Computed values

## AgAlTe2 (I-42d)
AM05 results
ΔHf: -0.3 eV atom⁻¹